Calculated properties

Formula, Space group, System, Theory, Remark, Highest phonon wavenumber at q = 0 (without LO–TO splitting) [1/cm]
HfZrO4, P-4m2, -0.8% biaxial strain in the (110) plane, GGA-PBEsol, without LO-TO splitting, 666